Computed values

transition-state theory on rev-vdW-DF2//r2SCAN+rVV10 (no better than guessing on published processes) gives the initial uptake of tricarbonyl(1,3-cyclohexadiene)ruthenium after the inhibitor butylphosphonic acid (100 Pa; a full layer wherever it stays) on bare Ru(0001) versus methylated amorphous SiO₂ (SiOCH model) with 2.8 Si-CH₃ per nm² and 1.4 OH per nm² (gas-phase precursor at a pressure of 10 Pa) (remark: this method missed its lab check on sticking probabilities; first steps on ideal surfaces, not a film's selectivity; one patch of a glass that a learned potential made; the slab may have a lower form; this approach missed its lab check on selectivity; uptake on Ru(0001) is rough; uptake on SiOCH may be too high) a log10(R_Ru(0001)/R_SiOCH) for uptake at 150 °C of -46.8 and a log10(R_Ru(0001)/R_SiOCH) for uptake at 250 °C of -38.2.